Computed values

Within r2SCAN+U, SrFeO3 [C2/m] is found to have a crystal density of 5.25 g/cc and a decomposition energy (negative if stable) of 35 meV per atom. Experimentally, SrFeO3 (perovskite, Pm-3m) has a density of 5.488 g/cm³ (from unit-cell volume).
Within r2SCAN, CsBa2CaF7 [No. 127] is found to have a crystal density of 4.80 g/cc, a decomposition energy (negative if stable) of 110 meV per atom and a crystal binding energy relative to isolated atoms of 5.05 eV per atom.